Formula & Space group & System & Theory & Remark & Result \\
\hline
m-zirconium(IV) oxide & - & oxygen divacancy, defect charge -1, S = 1/2, O positions (4 × Zr, d$_{avg}$ = 2.21 Å) and (4 × Zr, d$_{avg}$ = 2.21 Å), approx. point symmetry -1 (C$_{i}$) & HSE06 & - & total spin population on the O atoms 0.23 electrons; total spin population on the Zr atoms 0.77 electrons \\
elementary step cyclo[CH(O)CH$_{2}$CHCHCHCHCH$_{2}$CH]* + O* -> cyclo[C(O)CH$_{2}$CHCHCHCHCH$_{2}$CH]* + OH* on the Cu(111) surface & - & - & r2SCAN+rVV10//rev-vdW-DF2 & not checked against measurements & reaction energy with each species adsorbed separately -0.96 eV \\
corundum (aluminum(III) oxide) & - & substitutional germanium impurity at the aluminum site, defects of charge -1 at 1×10²⁰ cm⁻³, no scattering by free electrons or holes, mean over crystal directions & PBEsol (partly with r2SCAN force constants) + T-matrix and Boltzmann transport & the same calculation in r2SCAN missed its lab check on dopants that give free carriers; the defect's scattering is probably a little low & κ$_{L}$ (300 K, defect IFC perturbation only) 29.7 W/(m K) \\
gaseous GeMe2(iPr) & - & name: isopropyldimethylgermanium & binary-encounter-Bethe (BEB) theory on Hartree-Fock orbitals with an ωB97M-V threshold & not checked against measurements & peak value of the total electron ionisation cross-section Q$_{ion}$ 17.8 Å²; electron energy E$_{max}$ at peak ionization cross section 70 eV \\
CaF2 & Fm-3m & As on F's site, in the growth that favours it most, with chemical potentials relative to the elements of -0.06 eV for As and -5.12 eV for F & r2SCAN with HSE06 band edges & an unsure finite-size correction; not checked against measurements & formation energy E$_{f}$ of the defect with charge +4 for a Fermi level at the top of the valence band -11.64 eV; formation energy E$_{f}$ of the defect with charge +3 for a Fermi level at the top of the valence band -8.35 eV \\
entrance-channel complex of the gas-phase SiHCl$_{3}$ + Al(C$_{2}$H$_{5}$)$_{3}$ → SiHCl$_{2}$CH$_{2}$CH$_{3}$ + Al(C$_{2}$H$_{5}$)$_{2}$Cl exchange reaction & - & in the singlet electronic state & PBE0-D3(BJ)//ωB97X-D3(BJ) & not checked against measurements & ΔH(298 K) relative to separated reactants -24.1 kJ/mol \\
bare Si(100), with buckled dimers (p(2×2)) & - & O atom (bonded to C; 4.1 Å above the adsorbate-free surface's top heavy atom) of intact adsorbed Mo(CO)6, coverage 0.85 per nm² & r2SCAN ΔSCF on r2SCAN+rVV10 geometries & not checked against measurements; at best metastable, as a reacted form is lower; less sure, as electrons probably drifted into a level that the hole pulls down & core-level O 1s binding-energy shift (relative to O bonded to C in gaseous hexacarbonylmolybdenum) -0.87 eV; final-state (screening) part of the O 1s shift (relative to O bonded to C in gaseous hexacarbonylmolybdenum) -1.53 eV \\
TiCl$_{4}$ adsorbed on diamond(100)-(2×1) with one H on each dimer atom & - & molecular adsorbate, areal density 0.99 nm⁻² & r2SCAN+rVV10 & the gap nearly closes, so it's sensitive to the cell and method & closest nonbonded contact between adsorbate Ti and surface H 3.38 Å; largest Δr(Ti–Cl) upon adsorption 0.005 Å \\
aqueous conversion of [CoF(H2O)5]²⁺ (octahedral, singlet) to [CoF(H2O)5]²⁺ (octahedral, quintet) & - & - & r2SCAN-D4/SMD//B3LYP-D4 with no outer waters & not checked against measurements & ΔG° at 25 °C 12.9 kJ/mol \\
amorphous In-Ga-Zn oxide (In:Ga:Zn = 2:2:1) & - & O atom (bonded to 1 In, 1 Ga and 1 Zn; 3.16 Å from the defect) at interstitial H (charge +1; as a hydroxyl; nearest metals Zn at 2.4 Å, Zn at 2.4 Å, In at 2.7 Å, In at 3.4 Å and Ga at 3.5 Å) & r2SCAN & such values missed their lab check; a learned potential made the glass & C_Q(¹⁷O) 6.03 MHz; quadrupolar asymmetry 0.43 \\
reaction WO(Cp)* → WO* + (Cp)* on W(110) & - & - & RPBE//rev-vdW-DF2 & this method puts whole depositions too far uphill & reaction energy with each species adsorbed separately 0.76 eV \\
the reaction ring-C6* → chain-C6* on Ru(0001) & - & chain-C6: a chain of bare carbon atoms, ring-C6: a ring of bare carbon atoms & rev-vdW-DF2 & this method missed its lab check & intrinsic activation energy of the surface step, from the adsorbed reactant 0.80 eV \\
neutral Cr atom interacting with a neutral Hf atom in vacuum & - & lowest state found, referenced to the free atoms & scalar-relativistic CCSD(T) & not checked against measurements & interaction potential at an internuclear distance of 0.4 Å 4313.7 eV; interaction potential at an internuclear distance of 0.45 Å 2989.0 eV; interaction potential at an internuclear distance of 0.5 Å 2126.5 eV; interaction potential at an internuclear distance of 0.6 Å 1144.9 eV; interaction potential at an internuclear distance of 0.7 Å 637.1 eV; interaction potential at an internuclear distance of 0.8 Å 356.6 eV \\
a free-standing (-111) film of 5 cation layers cut from monoclinic (P21/c) Hf0.5Zr0.5O2 & - & Hf and Zr in alternate planes, with 4 H2O taken up on each face per 44 Å² cell & r2SCAN+rVV10 & not checked against measurements; some molecules are loosely bound and turn easily; sensitive to the arrangement of H; the k-mesh can miss a band edge & higher of the two faces' vacuum levels minus the valence band edge energy 5.62 eV; ionization energy (IE) on the side with the lower vacuum energy 5.59 eV; electron affinity (EA) at the higher-vacuum-level face 1.24 eV; electron affinity of the surface with the lower vacuum level 1.20 eV; computed E$_{gap}$ (counting any surface states) 4.4 eV \\
wurtzite AlN & P63mc & Sb on Al's site, charge -2, no free-carrier scattering, averaged over directions & PBEsol (partly with r2SCAN force constants) + T-matrix and Boltzmann transport & the same calculation in r2SCAN missed its lab check on dopants that give free carriers; the defect's scattering is probably a little low; from a small supercell, whose images affect the defect strongly & defect concentration for a 10% reduction in lattice thermal conductivity at 300 K 1.3e+18 cm⁻³; defect concentration for a 50% reduction in lattice thermal conductivity at 300 K 2e+19 cm⁻³ \\
hydrogen adatom on free-standing single-layer 1T-SnSe$_{2}$ & - & - & r2SCAN+rVV10 & - & most stable charge state for E$_{F}$ at midgap 1 e \\
reaction CH2NH* → CHNH* + H* on Si-terminated ZrSi2(021) (axes c < a < b) & - & - & harmonic transition-state theory on optB88-vdW//rev-vdW-DF2 & the same calculation in rev-vdW-DF2 missed its lab check on barriers & decadic logarithm of the forward rate coefficient in s⁻¹ at 200 °C 4.4; decadic logarithm of the forward rate coefficient in s⁻¹ at 300 °C 6.0; decadic logarithm of the forward rate coefficient in s⁻¹ at 400 °C 7.1; log10 of the reverse rate constant in s⁻¹ at 300 °C, per site at unit coverages 3.7; log10 of the reactive sticking coefficient at 300 °C 0.0 \\
reactant complex of the gas-phase ligand exchange ScCp3 + AlH3 → ScHCp2 + AlH2Cp & - & in the singlet electronic state & PBE0-D3(BJ)//ωB97X-D3(BJ) & not checked against measurements & ΔH(298 K) relative to separated reactants -70.3 kJ/mol \\
oxidation of the Si-Si linkage in Si(SiH$_{3}$)$_{2}$(OH)-SiH$_{3}$ (a molecular model of silicon) in aqueous media with Cl$_{2}$ as the oxidant & - & single-step oxidation in 1 M etchant, 3 extra water molecules treated explicitly & ωB97M-V/SMD//B3LYP-D4 & this method missed its lab check & contribution of the gas-phase electronic energy to Δ‡G at T = 25 °C -14.8 kJ/mol; implicit-solvent correction to the activation free energy at 25 °C 23.2 kJ/mol; vibrational zero-point term in the activation Gibbs energy at T = 25 °C 8.7 kJ/mol; finite-temperature enthalpy correction to the Gibbs free energy barrier (without ZPVE) at 25 °C -1.8 kJ/mol; entropic contribution (−TΔS‡) to the Gibbs free energy of activation at 25 °C 57.9 kJ/mol \\
the fourth transition state in the aqueous cleavage of the Si-O bond of Si(OH)F2-OH by F⁻ & - & 3 further explicit waters, etchant at 1 mol/L, associative path; at this point: Si-O breaks & B3LYP-D4/C-PCM & - & Si–O(leaving group) distance 2.467 Å; abs(ν$_{imag}$) 94 cm^-1 \\
SiC (carborundum) & #186 & P_C at a triple Shockley stacking fault (3SSF) of type (5,3) on (0001), 4H, Zhdanov sequence towards the Si face, q = +1 & r2SCAN (VASP) & not checked against measurements; uncertain by about 0.01 eV from the potential step across the fault & energy change on moving the guest from a bulk cubic site on its lower-energy side of the polar fault to the site nearest the fault plane (negative if bound) 0.224 eV; energy change on moving the guest from a bulk cubic site on its lower-energy side of the polar fault to the lowest-energy site near the fault (negative if bound) 0.101 eV \\
C14 Laves phase Re$_{2}$Lu & - & relaxed using the r2SCAN functional & HSE06 + Boltzmann transport with a constant relaxation time & the same calculation in r2SCAN missed its lab check on Hall coefficients for a constant mean free path; the mean Hall coefficient's sign depends on the scattering that is assumed & weak-field ordinary Hall coefficient at 295 K with the magnetic field along the a axis -0.630 ×10⁻¹⁰ m³/C; low-field ordinary R$_{H}$ (295 K, H ∥ c) 6.15 ×10⁻¹⁰ m³/C; orientationally averaged weak-field ordinary Hall coefficient at 295 K 1.63 ×10⁻¹⁰ m³/C \\
Ti(HI)(NH) on the N/Ti-terminated (100) surface of TiN & - & - & r2SCAN+rVV10//rev-vdW-DF2 & the same calculation in rev-vdW-DF2 missed its lab check & ΔE$_{form}$ (ref. Ti(s), HI(g), NH$_{3}$(g), H$_{2}$(g)) -0.28 eV \\
InN (indium mononitride) & - & substitutional zirconium impurity at the indium site & HSE06 & a further charge may be stable; this method missed its lab check & maximum stable charge state 1 e; minimum stable charge q$_{min}$ 0.00 e \\
low-density a-InGaZnO$_{4}$ model with ρ = 4.75 g·cm⁻³ & - & O atom (bonded to 1 In and 2 Zn; 2.65 Å from the defect) at an O vacancy holding two H (charge +2; as one H on metal and a hydroxyl; the missing O was bonded to 2 In and 1 Zn; nearest metals In at 2.0 Å, Zn at 2.5 Å, Zn at 2.8 Å, Zn at 3.7 Å and Ga at 4.0 Å) & r2SCAN & such values missed their lab check; a learned potential made the glass; includes a lasting rearrangement of the glass & C_Q(¹⁷O) 5.17 MHz; quadrupolar asymmetry 0.36 \\
the Σ61 (954)[-111] symmetric tilt grain boundary in fcc Rh & - & - & PBEsol + Landauer transport & the same calculation in r2SCAN missed its lab check & AR 0.408 fΩ m²; mean electron reflection probability 48.4 %; Landauer conductance per unit cross-sectional area 1.186 ×10¹⁵ S/m² \\
Os2Al3 & I4/mmm & (110) top surface, current in that plane and perpendicular to [1-10], single crystal with fully diffuse surfaces & r2SCAN + a Boltzmann size-effect model & not checked against measurements; its bulk resistivity comes from a calculation that missed its lab check & electrical resistivity as a 5 nm thin film at 295 K 84.3 μΩ-cm; electrical resistivity as a 10 nm thin film at 295 K 63.4 μΩ-cm; electrical resistivity as a 20 nm thin film at 295 K 52.1 μΩ-cm \\
amorphous Ga2O3 & - & O atom (of a hydroxyl; neighbours Ga at 1.88 Å (which has 4 O), Ga at 1.99 Å (5 O); H at 0.983 Å; 0.98 Å from the defect) at interstitial H (charge +1; as a hydroxyl; nearest metals Ga at 2.4 Å, Ga at 2.5 Å, Ga at 2.7 Å, Ga at 3.1 Å and Ga at 3.3 Å), 1 eV broadening, energy scale calibrated to ZnO's measured peak & LAK with a full core hole on r2SCAN geometries & not checked against measurements; a learned potential made the glass; includes a lasting rearrangement of the glass & cross section at the 1st of 3 maxima in the O K-edge NEXAFS spectrum 1.60 Mb; absolute height of the 2nd of 3 peaks in the oxygen K-edge absorption spectrum 0.98 Mb; maximum cross-section of the 3rd of 3 peaks in the O K-edge absorption spectrum 0.80 Mb \\
bare Mo(110) slab & - & reaction C2H3O* → CH3* + CO* at a full inhibitor layer of acetic acid (bound by AcOH → C2H3O* + O* + ½ H2; 3.9 per nm²), 1.54 nm² supercell & optB88-vdW//r2SCAN+rVV10 & r2SCAN+rVV10 missed its lab check on layers' densities and losses & barrier height 1.32 eV \\
Ni (nickel) & - & $\mathrm{B_{i}}$ diffusion, path: the lowest for long-range travel & PBEsol & - & activation energy for migration 1.55 eV \\
the gas-phase dissociative electron attachment e⁻ + RhCp → Rh + Cp⁻ & - & - & CCSD(T)//ωB97X-D3(BJ) & not checked against measurements; a ground state's spin is unsure; an atom's spin-orbit lowering may be too small & thermochemical threshold at 0 K 1.50 eV \\
gas-phase ligand-exchange reaction SnCl$_{4}$ + AlI$_{3}$ → SnCl$_{3}$I + AlClI$_{2}$ & - & - & PW6B95-D3(BJ) on a saddle from the learned potential OrbMol-v2 & not checked against measurements; DFT didn't confirm this saddle & saddle-point electronic energy on the singlet PES relative to the reactant asymptote -45.3 kJ/mol \\